formula; system; functional; remark; result
interstitial H near the interface of Al2O3 on As-terminated GaAs(001); 7.3 Å into the GaAs from interface 2, the lower As-terminated (001) face of GaAs against Al2O3, bonded to 1 As + 1 Ga at charge +1, bonded to 1 Ga at charge -1; r²SCAN; "one site in one model; a metastable level in HSE06; the same calculation in HSE06 missed its lab check"; (+1/0) charge transition level above the VBM of GaAs 0.79 eV
interface-adjacent H interstitial in the HfO2/GaAs(110) heterostructure; 5.4 Å into the amorphous HfO2 from interface 1, the upper (110) face of GaAs against HfO2, bonded to 1 O at charge +1, bonded to 2 Hf at charge -1; TASK; "one site in one model; one charge is only metastable; the H stays a proton, with its electrons on the stack's own atoms; the same calculation in HSE06 missed its lab check"; "(+1/0) charge transition level above the VBM of GaAs 1.77 eV; (0/-1) charge transition level above the VBM of GaAs -1.57 eV"